| compound | symmetry | functional | result |
|---|---|---|---|
| NbCoPd4 | P4/nmm | DFT-r2SCAN | average volume per atom 15 Å³/atom |
| Na<sub>2</sub>ZnBe<sub>2</sub>O<sub>4</sub> | Cm | DFT-HSE06 | calculated band-gap energy 3.2 eV |